Computed values

formula  symmetry  functional  remark  result  experimental value
I4/mmm WSi2(110) on P-3m1 La2O3(0001)  -  r²SCAN+rVV10  -  shortest interatomic distance across the interface 2.03 Å; dipole-induced potential shift at the interface 1.26 eV  -
germanium nitride (10-10) on a gadolinium scandate (001) substrate  -  r²SCAN+rVV10  -  work of interfacial separation 2.48 J/m^2; shortest interatomic distance across the interface 1.74 Å; dipole-induced potential shift at the interface 1.12 eV  -
MgO₂H₂ (0001)/cubic gallium nitride (111)A heterojunction  -  r²SCAN+rVV10 with HSE06 band edges  -  valence band offset ΔE_v (positive if lower in GaN) -2.80 eV; conduction band offset ΔE_c (positive if lower in GaN) 0.743 eV  -
dicalcium silicate (100) on a germanium (110) substrate  -  r²SCAN+rVV10  -  work of interfacial separation 0.669 J/m^2; shortest interatomic distance across the interface 1.96 Å; dipole-induced potential shift at the interface -2.14 eV  -
lanthanum fluorosulfide (001)/zinc selenide (110) heterojunction, lattice match 2  -  r²SCAN+rVV10 with HSE06 band edges  -  valence band offset ΔE_v (positive if lower in ZnSe) -1.15 eV; conduction band offset ΔE_c (positive if lower in ZnSe) -1.14 eV  -
P43212 SiO2(100) on P63mc CdSe(0001)A  -  r²SCAN+rVV10 with HSE06 band edges  -  valence band offset ΔE_v (positive if lower in CdSe) -2.63 eV; conduction band offset ΔE_c (positive if lower in CdSe) 3.50 eV  -
zirconium disilicide/silicon (110) Schottky junction  -  r2SCAN  -  interfacial energy 1.32 J/m^2  -
amorphous Si₀.₉Sc₀.₁O₁.₉₅/gallium nitride interface  -  r²SCAN with hybrid band edges  a learned potential made the glass; this method failed a lab check: barrier for electrons  conduction band offset (Si₀.₉Sc₀.₁O₁.₉₅ relative to GaN) 3.93 eV  -
yttrium oxyiodide/zirconium nitride chloride heterobilayer  -  HSE06 with r²SCAN's spin-orbit shift  -  calculated energy gap of ZrNCl 2.88 eV; calculated energy gap of YOI 4.44 eV  -
Im-3m Ta(110) on C2/c Bi2Se3O10(11-1)  -  r²SCAN+rVV10 with HSE06 band edges  this method failed a lab check: a barrier's change between two metals on one substrate  electron barrier height 1.51 eV; hole barrier height 3.18 eV  -
scandium diboride (10-11) on an aluminum arsenide (110) substrate  -  r²SCAN+rVV10  this method failed a lab check: work of separation  work of interfacial separation 1.69 J/m^2  -
aluminum (100)/cubic carbon (100) contact  -  r²SCAN+rVV10 with HSE06 band edges  this method failed a lab check: a barrier's change between two metals on one substrate  electron barrier height 4.57 eV; hole barrier height 0.737 eV  Al on C (diamond): Schottky barrier for holes 2.35 eV (single crystal, boron-doped p-type, thin Al2O3 interfacial layer assumed, internal photoemission)
platinum (111) on a K₂Pt (111) substrate  -  r²SCAN+rVV10  this method failed a lab check: work of separation  work of interfacial separation 1.67 J/m^2  -
Ti3In on amorphous Al2O3  -  r²SCAN with HSE06 band edges  a learned potential made the glass; doubtful  hole barrier height 4.56 eV  -
titanium nitride (110)–zirconium trisulfide monolayer interface  -  r²SCAN+rVV10  the sheet didn't stay whole  energy per unit area to separate the interface into unrelaxed slabs 2.71 J/m^2; interlayer spacing at the contact 2.32 Å; work function Φ of the contact 3.05 eV; sheet-induced vacuum level shift 1.94 eV  -
copper gallium telluride (110)/cubic cadmium sulfide (110) heterojunction  -  r²SCAN+rVV10 with HSE06 band edges  -  valence band offset ΔE_v (positive if lower in CdS) 1.63 eV; conduction band offset ΔE_c (positive if lower in CdS) 0.720 eV  -
calcium chromate (101)/barium orthostannate (001) heterojunction  -  r²SCAN+rVV10 with HSE06 band edges  -  valence band offset ΔE_v (positive if lower in Ba₂SnO₄) -1.91 eV; conduction band offset ΔE_c (positive if lower in Ba₂SnO₄) -2.78 eV  -
Zr₂ZnIn₃  Cmmm  r2SCAN  -  average volume per atom 20.8 Å^3/atom  -
Al0.3125Ga0.6875As0.0625P0.9375/In0.125Al0.875P on In0.125Al0.875P(110)  -  HSE06 + SOC  -  conduction band offset ΔE_c (positive if lower in Al₀.₃₁₂₅Ga₀.₆₈₇₅As₀.₀₆₂₅P₀.₉₃₇₅) -0.325 eV; valence band offset ΔE_v (positive if lower in In₀.₁₂₅Al₀.₈₇₅P) 0.384 eV; calculated energy gap of Al₀.₃₁₂₅Ga₀.₆₈₇₅As₀.₀₆₂₅P₀.₉₃₇₅ 2.15 eV; calculated energy gap of In₀.₁₂₅Al₀.₈₇₅P 2.21 eV  -
Zr₃Te  I-4  r2SCAN  -  formation enthalpy -0.58 eV/atom  -
copper (100) on a Rb₂PtS₂ (001) substrate  -  r²SCAN+rVV10  this method failed a lab check: work of separation  work of interfacial separation 0.506 J/m^2  -
hexagonal boron nitride (0001)/copper gallium sulfide (101) heterojunction  -  r²SCAN+rVV10 with HSE06 band edges  -  valence band offset ΔE_v (positive if lower in CuGaS₂) -0.686 eV; conduction band offset ΔE_c (positive if lower in CuGaS₂) 2.65 eV  -
gold (100)/monoclinic alumina (100) contact  -  r²SCAN+rVV10 with HSE06 band edges  this method failed a lab check: a barrier's change between two metals on one substrate  electron barrier height 2.87 eV; hole barrier height 3.77 eV  Au on Al2O3 (amorphous): Schottky barrier for electrons 4.1 eV (ALD film on (100) Si, not crystallized, internal photoemission)
ruthenium ditelluride (110)/hexagonal molybdenum ditelluride (0001) heterojunction, lattice match 2  -  r²SCAN+rVV10 with HSE06 band edges  -  valence band offset ΔE_v (positive if lower in MoTe₂) -0.203 eV; conduction band offset ΔE_c (positive if lower in MoTe₂) -0.710 eV  -
barium oxide (110) (rock salt structure)/molybdenum (110) interface  -  r²SCAN+rVV10  -  metal–substrate distance 2.30 Å  -
CuAl (11-2) on a molybdenum disilicide (101) substrate  -  r²SCAN+rVV10  -  work of interfacial separation 2.87 J/m^2; shortest interatomic distance across the interface 2.28 Å; contact potential across the interface -0.708 eV  -
zirconium ditelluride (0001) on a Ta₂Se (001) substrate  -  r²SCAN+rVV10  -  work of interfacial separation 0.447 J/m^2; shortest interatomic distance across the interface 3.60 Å; contact potential across the interface 1.27 eV  -
ZnPS3 on MgPSe3  -  r²SCAN+rVV10  -  adhesion energy 12.7 meV/Å²; d_int 3.54 Å; interface dipole (ID) -0.0163 eV  -
P212121 BaSiO3(001) on R-3m KDyS2(10-14)  -  r²SCAN+rVV10  -  work of interfacial separation 0.610 J/m^2; shortest interatomic distance across the interface 2.19 Å; dipole-induced potential shift at the interface -1.19 eV  -
AlₓGa₁₋ₓP (x = 0.5625)/In₀.₃₁₂₅Al₀.₅Ga₀.₁₈₇₅As₀.₂₅P₀.₇₅ interface, strained to AlP (001)  -  HSE06 + SOC  -  conduction band offset ΔE_c (positive if lower in Al₀.₅₆₂₅Ga₀.₄₃₇₅P) -0.0124 eV; valence band offset ΔE_v (positive if lower in In₀.₃₁₂₅Al₀.₅Ga₀.₁₈₇₅As₀.₂₅P₀.₇₅) -0.336 eV; calculated energy gap of Al₀.₅₆₂₅Ga₀.₄₃₇₅P 2.21 eV; calculated energy gap of In₀.₃₁₂₅Al₀.₅Ga₀.₁₈₇₅As₀.₂₅P₀.₇₅ 1.87 eV  -
LaOS (201)/barium stannate (100) heterojunction  -  r²SCAN+rVV10 with HSE06 band edges  -  valence band offset ΔE_v (positive if lower in BaSnO₃) 2.57 eV; conduction band offset ΔE_c (positive if lower in BaSnO₃) 2.50 eV  -
Pnnm RuP2(101) on R-3m LiCoO2(10-14)  -  r²SCAN+rVV10  -  work of interfacial separation 1.63 J/m^2; shortest interatomic distance across the interface 1.68 Å; dipole-induced potential shift at the interface 0.754 eV  -